Relaxed structures from a DFT study of interstitial O near the interface of amorphous HfO2 on amorphous InGa3Zn2O8

They can include metastable forms and reference structures, such as a clean host or a free molecule. Learned potentials proposed many of the starting structures, and made any amorphous part.

A periodic cell (Ga30Hf40In10O161Zn20), relaxed in r2SCAN:
261
Lattice="11 0 0 0 11 0 0 0 25.96" pbc="T T T"
O 6.248 8.414 0.014
Ga 0.862 4.844 0.174
O 0.644 1.342 0.397
Ga 1.797 9.374 0.558
O 4.508 5.744 0.738
O 4.282 10.992 0.665
O 10.271 5.841 0.933
O 0.461 8.118 0.855
O 3.425 8.46 0.911
Zn 4.78 1.888 0.992
In 9.76 2.442 1.109
O 7.71 9.966 1.299
Zn 7.3 0.852 1.71
O 1.824 5.52 1.657
O 7.175 5.859 1.701
Zn 7.071 7.976 1.777
In 9.794 9.799 1.824
O 1.057 10.382 1.957
Ga 1.417 1.298 2.147
O 6.227 2.623 2.139
Zn 5.706 4.576 2.071
Ga 4.498 9.774 2.094
O 3.168 2.035 2.184
Ga 0.506 6.782 2.26
O 9.004 7.777 2.349
O 0.598 3.041 2.391
O 9.345 0.856 2.476
Ga 8.887 5.626 2.532
In 3.466 6.765 2.463
O 8.906 3.735 2.554
Zn 2.628 3.849 2.699
O 5.226 8.081 2.856
O 5.781 0.056 2.981
O 1.715 7.855 3.15
O 4.24 4.902 3.374
O 3.353 10.168 3.492
Zn 7.556 2.882 3.621
O 10.59 5.811 3.552
Zn 4.071 1.014 3.707
Ga 1.512 9.659 3.741
Ga 0.159 4.082 3.89
O 10.306 9.636 3.985
O 1.173 0.765 4.076
O 8.178 6.046 4.297
In 10.084 0.796 4.513
In 9.054 7.95 4.507
Ga 6.745 10.65 4.476
O 1.896 4.287 4.561
Ga 5.436 7.88 4.713
O 7.092 8.883 4.698
O 8.021 0.969 4.947
O 3.475 6.902 4.877
O 10.238 2.981 5.04
O 6.616 3.561 5.103
Ga 3.471 5.049 5.165
O 3.691 1.996 5.253
Ga 7.22 5.194 5.565
O 1.612 9.307 5.599
O 5.89 6.434 5.718
O 5.863 0.242 5.983
In 1.911 1.268 6.009
Ga 2.753 8.016 6.135
Zn 5.077 2.899 6.171
O 4.569 8.695 6.348
O 9.732 7.899 6.473
O 10.818 0.335 6.563
Zn 0.005 9.322 6.69
Ga 7.45 1.107 6.776
Ga 10.447 3.42 6.812
O 4.077 4.52 6.839
Ga 4.736 10.382 7.127
O 1.068 2.677 7.301
O 7.927 5.211 7.294
O 10.524 5.157 7.342
O 3.024 0.03 7.378
Zn 5.683 7.255 7.407
O 6.316 2.33 7.577
O 9.096 2.327 7.572
Ga 9.116 6.633 7.666
O 2.027 7.419 7.712
O 8.315 10.764 7.798
Ga 9.928 0.644 8.214
O 7.409 7.677 8.242
Zn 0.907 5.893 8.347
O 5.777 10.436 8.63
In 7.697 3.61 8.679
O 0.368 9.821 8.668
Ga 4.213 4.668 8.766
O 4.555 6.659 8.857
Ga 7.445 9.439 8.891
Ga 2.177 10.331 8.87
Zn 1.814 2.649 8.992
Zn 5.467 1.554 9.2
O 3.793 2.871 9.164
O 10.185 6.917 9.273
Ga 2.872 7.395 9.432
O 3.479 9.191 9.504
O 6.01 4.622 9.592
O 2.402 5.457 9.604
O 1.963 0.772 9.947
O 9.921 1.048 10.046
Ga 10.71 8.698 10.048
O 7.199 2.03 10.076
In 6.289 6.649 10.188
O 8.925 9.382 10.182
O 8.871 4.169 10.453
O 6.385 8.84 10.497
O 1.388 7.848 10.58
Ga 4.84 9.915 10.646
O 1.177 3.136 10.733
O 4.849 0.733 10.822
Ga 9.516 5.889 10.79
Ga 8.309 0.89 11.019
Zn 0.515 0.432 11.129
O 8.106 6.924 11.148
In 3.294 1.992 11.228
Ga 1.863 4.816 11.414
Zn 7.235 3.454 11.543
O 0.022 5.321 11.642
Ga 7.898 8.791 11.735
O 3.516 3.995 11.77
O 5.016 6.677 11.849
O 0.141 9.625 11.815
In 10.305 3.098 11.876
O 7.632 10.66 12.22
O 4.382 9.381 12.337
O 8.337 2.079 12.493
Ga 4.719 5.061 12.549
Ga 1.249 8.065 12.466
O 10.9 1.244 12.775
O 2.153 6.309 12.829
O 2.713 0.968 12.939
O 6.25 4.142 12.951
Zn 5.561 8.104 13.15
O 9 5.479 13.228
O 1.1 3.722 13.323
O 10.73 7.55 13.387
O 7.463 8.202 13.419
Zn 10.368 10.259 13.475
Zn 3.409 10.274 13.635
O 9.496 4.188 13.745
Hf 0.145 5.643 13.812
Hf 7.36 0.782 14.062
Hf 1.394 1.934 14.091
O 2.155 8.641 14.085
O 4.349 5.221 14.42
Zn 8.258 6.816 14.533
O 5.633 2.017 14.661
Hf 3.166 6.888 14.716
O 8.902 10.656 14.684
Hf 5.839 4.005 15.011
O 4.907 7.924 14.975
O 0.553 10.906 15.077
O 1.62 5.674 15.332
O 6.095 10.613 15.264
O 8.329 2.1 15.351
O 2.837 2.347 15.524
O 0.025 2.398 15.59
O 7.428 5.067 15.568
O 3.313 10.547 15.556
O 10.101 5.796 15.662
Hf 9.282 3.913 15.961
Hf 9.862 0.813 16.069
Hf 4.575 0.992 16.104
Hf 1.554 9.458 16.142
O 7.848 7.72 16.226
Hf 6.137 8.851 16.418
O 2.669 7.649 16.608
O 10.986 8.076 16.691
O 5.464 3.941 16.989
Hf 0.707 6.195 17.072
Hf 1.827 2.997 17.183
O 0.021 4.082 17.203
O 10.146 10.355 17.458
O 5.947 1.206 17.586
O 5.438 7.182 17.565
O 8.463 4.268 17.737
Hf 9.137 8.452 17.7
Hf 6.869 5.673 17.761
O 7.522 9.708 17.827
O 9.5 1.839 17.857
O 3.516 1.911 17.904
O 4.954 9.709 17.936
O 2.178 10.037 17.893
O 2.243 4.83 18.016
Hf 3.664 8.085 18.432
O 1.044 1.674 18.465
O 8.249 6.838 18.71
Hf 5.306 2.86 18.775
O 10.761 5.763 18.941
Hf 10.058 3.634 18.985
O 1.647 7.512 19
Hf 10.09 0.392 19.206
Hf 6.417 10.932 19.181
Hf 2.705 0.469 19.302
O 6.085 4.8 19.383
O 10.126 8.45 19.521
O 3.824 6.469 19.687
O 6.936 2.111 19.776
Hf 1.782 5.618 19.922
O 4.654 0.922 19.974
O 3.261 9.43 20.097
O 8.369 10.8 20.083
O 0.783 10.787 20.177
O 0.77 3.847 20.298
O 8.868 4.529 20.325
O 9.899 2.044 20.443
O 4.23 3.438 20.428
Hf 9.462 6.517 20.462
Hf 0.958 8.771 20.515
O 6.141 9.744 20.897
O 2.389 1.586 21.096
Hf 4.742 5.333 21.165
Hf 7.574 3.262 21.293
O 0.402 6.79 21.283
O 8.051 7.696 21.328
Hf 0.582 2.232 21.529
O 2.653 5.577 21.747
Hf 8.089 9.643 21.787
Hf 4.379 9.049 21.863
O 10.266 9.459 21.923
Hf 4.224 2.006 21.988
O 6.632 4.918 21.977
O 5.285 7.183 22.015
O 2.286 8.436 22.141
O 6.229 2.136 22.508
O 9.129 5.75 22.532
O 4.255 10.965 22.523
O 8.712 2.785 22.903
O 4.244 3.966 22.896
Hf 7.222 6.699 22.965
O 0.502 3.446 23.105
Hf 1.634 6.764 23.075
O 0.441 0.916 23.228
O 7.123 8.747 23.451
O 8.662 10.757 23.474
Hf 10.654 10.14 23.733
Hf 9.692 4.33 23.82
O 3.177 1.71 24.008
O 0.345 8.207 23.977
O 4.251 8.921 24.017
Hf 7.111 2.215 24.414
O 3.092 6.349 24.41
O 0.296 5.783 24.495
O 5.78 5.968 24.467
Hf 3.934 10.86 24.561
O 6.084 0.323 24.707
Hf 1.285 2.158 24.673
Hf 4.143 4.479 24.777
O 8.4 6.75 24.779
O 8.028 3.989 24.98
O 1.923 10.318 24.962
Hf 7.491 9.937 25.13
O 5.432 3.011 25.406
Hf 10.181 7.356 25.388
Hf 4.612 7.456 25.366
O 10.672 3.486 25.511
O 2.328 3.815 25.465
O 9.599 9.433 25.486
Zn 7.22 5.515 25.799
O 8.224 1.34 25.894

A periodic cell (Ga30Hf40In10O161Zn20, charge +1, net moment 1 μB), relaxed in r2SCAN:
261
Lattice="11 0 0 0 11 0 0 0 25.96" pbc="T T T"
O 6.313 8.372 0.006
Ga 0.874 4.837 0.211
O 0.632 1.315 0.366
Ga 1.82 9.34 0.553
O 4.516 5.731 0.728
O 4.276 10.982 0.652
O 0.592 7.993 0.79
O 3.464 8.454 0.91
Zn 4.761 1.881 0.999
O 10.273 5.817 0.953
In 9.723 2.44 1.094
O 7.688 9.952 1.34
Zn 7.276 0.851 1.732
O 1.836 5.492 1.699
O 7.18 5.868 1.718
Zn 7.083 7.966 1.803
In 9.777 9.82 1.843
O 1.02 10.346 1.926
Ga 1.391 1.287 2.123
O 6.216 2.615 2.142
Zn 5.716 4.57 2.1
Ga 4.498 9.772 2.095
O 3.147 2.017 2.177
Ga 0.505 6.764 2.279
O 9.054 7.776 2.333
O 0.575 3.026 2.374
O 9.327 0.864 2.471
Ga 8.892 5.6 2.544
In 3.462 6.763 2.471
O 8.879 3.716 2.555
Zn 2.636 3.829 2.708
O 5.225 8.075 2.86
O 5.758 0.056 2.983
O 1.698 7.857 3.162
O 4.239 4.897 3.378
O 3.33 10.164 3.469
Zn 7.546 2.859 3.641
O 10.585 5.786 3.566
Zn 4.04 1.005 3.712
Ga 1.491 9.666 3.729
Ga 0.163 4.058 3.887
O 10.292 9.648 3.992
O 1.163 0.757 4.051
O 8.166 6.05 4.299
In 10.075 0.803 4.505
In 9.055 7.949 4.495
Ga 6.738 10.655 4.469
O 1.896 4.249 4.567
Ga 5.447 7.886 4.712
O 7.098 8.889 4.681
O 8.008 0.985 4.933
O 3.452 6.89 4.869
O 10.22 2.966 5.03
O 6.586 3.56 5.102
Ga 3.459 5.043 5.167
O 3.676 1.971 5.271
Ga 7.197 5.19 5.561
O 1.605 9.339 5.588
O 5.881 6.443 5.722
O 5.859 0.248 5.971
In 1.886 1.262 6.012
Ga 2.733 8.029 6.101
Zn 5.05 2.901 6.184
O 4.55 8.697 6.322
O 10.8 0.344 6.548
O 9.709 7.919 6.466
Zn 10.998 9.333 6.674
Ga 7.452 1.118 6.766
Ga 10.413 3.403 6.802
O 4.071 4.537 6.844
Ga 4.71 10.387 7.088
O 1.036 2.673 7.303
O 7.895 5.194 7.296
O 10.489 5.161 7.265
O 3.008 0.032 7.396
Zn 5.609 7.233 7.415
O 6.303 2.323 7.578
O 9.074 2.322 7.591
Ga 9.081 6.622 7.615
O 1.989 7.461 7.684
O 8.304 10.769 7.796
Ga 9.931 0.628 8.222
Zn 0.887 5.898 8.229
O 7.365 7.651 8.24
O 5.754 10.394 8.587
In 7.66 3.608 8.706
O 0.35 9.876 8.662
Ga 4.176 4.672 8.783
Ga 7.414 9.43 8.849
O 4.508 6.663 8.894
Ga 2.171 10.371 8.906
Zn 1.734 2.663 9.016
Zn 5.481 1.469 9.147
O 3.744 2.863 9.107
O 10.146 6.917 9.207
Ga 2.799 7.407 9.417
O 2.303 5.492 9.547
O 5.974 4.623 9.604
O 3.424 9.187 9.565
O 1.954 0.804 9.998
Ga 10.674 8.721 9.998
O 9.917 1.036 10.065
O 7.156 2.035 10.094
O 8.903 9.367 10.138
In 6.322 6.65 10.162
O 8.769 4.186 10.514
O 6.385 8.84 10.487
O 1.289 7.875 10.574
O 1.05 3.185 10.724
Ga 9.505 5.895 10.681
Ga 4.82 9.871 10.684
O 4.837 0.689 10.765
Ga 8.297 0.914 10.99
In 3.386 2.074 11.147
Zn 0.506 0.502 11.187
O 8.122 6.899 11.228
Ga 1.79 4.851 11.358
Zn 7.12 3.398 11.623
O 3.502 4.128 11.556
O 10.935 5.363 11.673
Ga 7.905 8.825 11.698
O 0.066 9.655 11.844
O 5.172 6.639 11.893
In 10.249 3.134 11.974
O 7.631 10.702 12.195
O 4.436 9.344 12.395
O 8.367 2.081 12.503
Ga 4.751 5.023 12.502
Ga 1.103 8.093 12.473
O 2.068 6.402 12.783
O 2.914 1.101 12.914
O 0.066 1.334 12.906
O 5.858 3.656 13.005
Zn 5.662 8.049 13.188
O 1.34 3.83 13.273
O 10.549 7.458 13.397
O 7.551 8.349 13.422
Zn 10.323 10.381 13.457
Zn 3.396 10.31 13.574
O 9.766 4.142 13.802
Hf 0.218 5.571 13.824
Hf 7.411 0.811 14.054
Hf 1.668 2.099 14.059
O 2.087 8.673 14.051
O 7.34 5.738 14.17
O 4.242 5.294 14.294
Zn 8.838 7.37 14.488
Hf 3.128 6.941 14.646
O 8.861 10.661 14.715
O 5.69 1.769 14.878
O 4.893 7.896 14.974
Hf 5.097 3.659 15.108
O 7.211 4.831 15.143
O 0.334 10.583 15.113
O 8.524 2.098 15.303
O 1.623 5.704 15.318
O 6.19 10.418 15.261
O 3.159 2.901 15.439
O 3.078 10.81 15.425
O 10.046 5.92 15.585
O 0.593 2.029 15.784
Hf 9.229 3.989 15.784
Hf 9.953 0.787 16.076
Hf 1.56 9.442 16.131
O 7.97 7.712 16.239
Hf 4.771 0.497 16.291
Hf 6.198 8.688 16.378
O 2.648 7.647 16.587
O 10.951 8.115 16.766
O 5.505 3.998 17.04
O 10.972 4.068 16.998
Hf 0.655 6.221 17.032
Hf 1.879 2.987 17.17
O 8.363 4.386 17.54
O 4.773 9.751 17.517
O 5.435 7.183 17.625
O 9.948 10.405 17.555
O 6.066 1.173 17.704
O 3.537 1.822 17.836
O 9.571 1.911 17.838
Hf 9.097 8.479 17.813
O 2.131 10.096 17.889
O 2.163 4.828 18
Hf 6.793 5.654 17.967
O 7.371 9.593 17.998
Hf 3.626 8.093 18.417
O 1.074 1.771 18.599
Hf 5.298 2.802 18.811
O 8.173 6.865 18.798
Hf 10.056 3.69 18.885
O 10.72 5.773 18.855
O 1.646 7.544 19.011
Hf 10.154 0.507 19.236
Hf 6.56 0.004 19.342
Hf 2.7 0.491 19.323
O 6.044 4.758 19.498
O 10.112 8.404 19.589
O 3.804 6.439 19.673
O 6.962 2.121 19.843
Hf 1.78 5.65 19.91
O 4.678 0.928 19.979
O 3.403 9.437 20.033
O 8.771 4.531 20.151
O 0.803 10.768 20.172
O 8.466 10.838 20.163
O 0.699 3.929 20.285
O 4.194 3.414 20.429
O 9.865 2.138 20.468
Hf 9.457 6.474 20.464
Hf 0.911 8.766 20.553
O 6.218 9.776 20.989
O 2.372 1.614 21.125
Hf 4.71 5.308 21.212
Hf 7.648 3.277 21.348
O 0.402 6.767 21.279
O 8.11 7.682 21.378
Hf 0.575 2.333 21.543
O 2.638 5.555 21.744
Hf 4.404 9.042 21.859
Hf 8.175 9.624 21.863
Hf 4.217 2.008 22.019
O 6.62 4.889 22.013
O 5.317 7.175 22.002
O 10.329 9.47 21.968
O 2.313 8.416 22.101
O 9.117 5.604 22.41
O 6.236 2.138 22.511
O 4.225 10.957 22.51
O 4.235 3.967 22.912
O 8.706 2.801 22.995
Hf 7.247 6.655 22.953
O 0.481 3.497 23.133
Hf 1.646 6.749 23.085
O 0.448 0.944 23.219
O 7.256 8.689 23.525
O 8.723 10.751 23.527
Hf 10.724 10.155 23.791
Hf 9.638 4.398 23.93
O 3.173 1.703 24.018
O 0.344 8.186 23.968
O 4.293 8.912 24.008
Hf 7.1 2.182 24.429
O 3.127 6.356 24.391
O 0.329 5.779 24.519
O 5.816 5.958 24.474
Hf 3.927 10.849 24.553
O 6.071 0.287 24.674
Hf 1.273 2.185 24.667
O 8.538 6.463 24.689
Hf 4.149 4.477 24.81
O 1.907 10.268 24.937
O 8.034 3.888 25.131
Hf 7.515 9.963 25.176
O 5.417 2.984 25.405
Hf 10.209 7.346 25.408
Hf 4.652 7.454 25.368
O 10.685 3.484 25.535
O 2.339 3.819 25.484
O 9.63 9.394 25.541
Zn 7.208 5.47 25.826
O 8.2 1.234 25.891

A periodic cell (Ga30Hf40In10O161Zn20, charge +2), relaxed in r2SCAN:
261
Lattice="11 0 0 0 11 0 0 0 25.96" pbc="T T T"
O 6.284 8.402 0.012
Ga 0.872 4.837 0.186
O 0.642 1.337 0.393
Ga 1.809 9.367 0.556
O 4.528 5.74 0.739
O 4.301 10.992 0.665
O 10.284 5.84 0.949
O 0.459 8.125 0.875
O 3.442 8.457 0.905
Zn 4.779 1.893 0.987
In 9.76 2.434 1.106
O 7.699 9.96 1.308
Zn 7.287 0.844 1.714
O 1.842 5.518 1.663
O 7.19 5.86 1.698
Zn 7.088 7.965 1.762
In 9.817 9.791 1.815
O 1.081 10.385 1.956
Ga 1.426 1.302 2.139
Zn 5.716 4.576 2.066
Ga 4.511 9.774 2.091
O 3.177 2.039 2.186
O 6.233 2.619 2.15
Ga 0.53 6.778 2.27
O 8.987 7.784 2.342
O 0.603 3.044 2.39
O 9.338 0.839 2.464
Ga 8.904 5.614 2.53
In 3.487 6.768 2.456
O 8.899 3.724 2.552
Zn 2.644 3.854 2.703
O 5.248 8.083 2.849
O 5.801 0.063 2.985
O 1.738 7.856 3.155
O 4.259 4.906 3.382
O 3.377 10.167 3.498
Zn 7.565 2.866 3.638
O 10.599 5.812 3.558
Zn 4.08 1.018 3.701
Ga 1.532 9.663 3.734
Ga 0.178 4.083 3.895
O 10.314 9.626 3.976
O 1.178 0.763 4.07
O 8.184 6.04 4.293
In 10.089 0.788 4.499
In 9.054 7.949 4.503
Ga 6.753 10.65 4.49
O 1.914 4.29 4.568
Ga 5.445 7.88 4.71
O 7.097 8.884 4.714
O 8.027 0.98 4.941
O 3.492 6.918 4.88
O 10.248 2.975 5.032
O 6.641 3.536 5.143
Ga 3.486 5.067 5.168
O 3.698 1.973 5.267
Ga 7.224 5.192 5.56
O 1.63 9.335 5.599
O 5.89 6.426 5.713
O 5.882 0.25 6.003
In 1.909 1.243 6.005
Ga 2.77 8.041 6.129
Zn 5.07 2.899 6.17
O 4.586 8.705 6.365
O 9.739 7.899 6.468
O 10.806 0.327 6.556
Zn 0.011 9.322 6.675
Ga 7.461 1.139 6.77
Ga 10.449 3.408 6.801
O 4.08 4.52 6.847
Ga 4.745 10.395 7.134
O 1.061 2.652 7.303
O 10.521 5.145 7.335
O 7.92 5.221 7.296
O 3.034 0.036 7.397
Zn 5.686 7.249 7.402
O 6.294 2.333 7.606
O 9.076 2.328 7.559
Ga 9.117 6.633 7.649
O 2.038 7.44 7.708
O 8.296 10.777 7.802
Ga 9.922 0.641 8.202
O 7.405 7.679 8.246
Zn 0.932 5.895 8.277
In 7.699 3.623 8.672
O 0.376 9.822 8.669
O 5.752 10.457 8.676
Ga 4.223 4.674 8.766
O 4.563 6.664 8.868
Ga 7.447 9.443 8.878
Ga 2.184 10.33 8.878
Zn 1.836 2.624 8.977
Zn 5.452 1.589 9.22
O 3.808 2.869 9.184
O 10.184 6.914 9.253
Ga 2.873 7.402 9.428
O 6.019 4.625 9.617
O 2.407 5.465 9.575
O 3.469 9.194 9.561
O 1.968 0.768 9.963
O 9.918 1.055 10.034
Ga 10.707 8.682 10.022
O 7.184 2.031 10.083
In 6.291 6.656 10.194
O 8.927 9.377 10.162
O 8.877 4.161 10.442
O 6.397 8.834 10.499
O 1.375 7.834 10.582
Ga 4.871 9.941 10.621
O 1.21 3.152 10.716
Ga 9.532 5.882 10.745
O 4.837 0.769 10.839
Ga 8.317 0.896 11.014
Zn 0.506 0.373 11.104
O 8.123 6.914 11.162
In 3.251 2.013 11.276
Ga 1.872 4.852 11.364
Zn 7.221 3.471 11.536
O 0.015 5.308 11.64
Ga 7.923 8.802 11.715
In 10.335 3.08 11.832
O 3.511 4.027 11.769
O 0.078 9.583 11.827
O 5.027 6.709 11.879
O 7.631 10.663 12.206
O 4.518 9.497 12.386
O 8.331 2.098 12.483
Ga 1.199 8.051 12.462
Ga 4.715 5.08 12.57
O 10.88 1.215 12.72
O 2.136 6.294 12.825
O 2.665 0.954 12.96
O 6.232 4.131 12.956
O 8.926 5.471 13.204
Zn 5.606 8.117 13.156
O 1.042 3.665 13.328
O 10.716 7.484 13.426
O 7.513 8.192 13.413
Zn 10.301 10.339 13.447
Zn 3.378 10.265 13.64
O 9.418 4.223 13.703
Hf 0.189 5.577 13.818
O 2.137 8.652 14.035
Hf 7.271 0.794 14.057
Hf 1.321 1.88 14.144
O 4.347 5.239 14.437
Zn 8.381 6.842 14.582
O 5.527 2.006 14.658
Hf 3.158 6.908 14.716
O 8.822 10.668 14.665
Hf 5.822 3.993 15.025
O 4.899 7.95 14.952
O 0.493 10.93 15.079
O 1.619 5.672 15.326
O 6.048 10.611 15.262
O 8.175 2.108 15.365
O 10.79 2.398 15.445
O 2.73 2.343 15.572
O 7.407 5.07 15.573
O 10.076 5.769 15.612
O 3.247 10.549 15.553
Hf 9.227 3.88 15.95
Hf 9.758 0.804 16.068
Hf 4.548 0.964 16.133
O 7.858 7.733 16.218
Hf 1.493 9.482 16.18
Hf 6.128 8.854 16.429
O 2.641 7.676 16.59
O 10.954 8.049 16.683
O 5.442 3.933 16.993
Hf 0.709 6.19 17.08
O 0.044 4.052 17.151
Hf 1.884 3.034 17.273
O 10.18 10.351 17.449
O 5.429 7.187 17.549
O 5.947 1.202 17.587
O 8.468 4.272 17.734
Hf 9.136 8.459 17.723
O 9.475 1.838 17.847
Hf 6.865 5.673 17.758
O 7.519 9.721 17.814
O 3.528 1.904 17.933
O 4.933 9.725 17.908
O 2.155 10.05 17.904
O 2.263 4.886 18.021
Hf 3.652 8.091 18.432
O 1.03 1.688 18.483
O 8.242 6.841 18.705
Hf 5.325 2.858 18.788
O 10.759 5.752 18.916
Hf 10.073 3.631 18.965
O 1.643 7.519 18.994
Hf 10.114 0.404 19.198
Hf 6.434 10.947 19.197
Hf 2.713 0.463 19.335
O 6.088 4.801 19.377
O 10.13 8.442 19.526
O 3.83 6.49 19.699
O 6.952 2.099 19.781
Hf 1.787 5.637 19.944
O 4.667 0.92 19.988
O 3.269 9.436 20.092
O 8.394 10.792 20.073
O 0.79 10.788 20.187
O 0.79 3.851 20.275
O 8.879 4.52 20.305
O 9.904 2.054 20.437
O 4.236 3.439 20.427
Hf 9.465 6.504 20.46
Hf 0.956 8.774 20.531
O 6.158 9.744 20.898
O 2.393 1.594 21.101
Hf 4.756 5.332 21.168
Hf 7.604 3.255 21.298
O 0.411 6.78 21.279
O 8.065 7.691 21.323
Hf 0.584 2.247 21.533
O 2.667 5.578 21.757
Hf 8.111 9.638 21.784
Hf 4.391 9.044 21.863
O 10.287 9.45 21.931
Hf 4.232 2.007 21.995
O 6.648 4.91 21.97
O 5.304 7.18 22.02
O 2.296 8.43 22.14
O 6.239 2.137 22.507
O 9.14 5.733 22.51
O 4.253 10.96 22.52
O 8.722 2.787 22.917
O 4.259 3.969 22.896
Hf 7.237 6.689 22.958
O 0.502 3.457 23.108
Hf 1.643 6.762 23.087
O 0.45 0.919 23.224
O 7.158 8.736 23.457
O 8.68 10.759 23.471
Hf 10.674 10.141 23.741
Hf 9.692 4.343 23.839
O 3.184 1.713 24.009
O 0.359 8.205 23.989
O 4.275 8.918 24.016
Hf 7.11 2.205 24.41
O 3.106 6.352 24.418
O 0.31 5.782 24.509
O 5.796 5.963 24.466
Hf 3.937 10.859 24.557
O 6.086 0.317 24.69
Hf 1.289 2.162 24.672
Hf 4.149 4.474 24.779
O 8.434 6.692 24.765
O 8.041 3.957 25.012
O 1.928 10.311 24.959
Hf 7.504 9.947 25.115
O 5.439 3.005 25.407
Hf 10.192 7.35 25.396
Hf 4.629 7.452 25.358
O 10.679 3.485 25.518
O 2.337 3.813 25.47
O 9.602 9.428 25.494
Zn 7.224 5.495 25.796
O 8.206 1.3 25.909
